Computed values

When the reaction Ru(dmbd)(CO)3 → Ru(dmbd)(CO)2* + CO (Ru(dmbd)(CO)3 = tricarbonyl(2,3-dimethylbutadiene)ruthenium) on non-crystalline HfO2 with an areal fluorine density of 6.7 atoms nm⁻² (lateral cell area: 1.19 nm²) is calculated with rev-vdW-DF2//r²SCAN+rVV10 (remark: not checked against measurements; one patch of a glass that a learned potential made; the slab has a lower form), the reaction energy with the products still adsorbed, referenced to the separated reactants is 0.18 eV, the overall energy change of reaction from isolated reactants to isolated products is 0.64 eV and the energy required to desorb the gaseous product is 0.47 eV.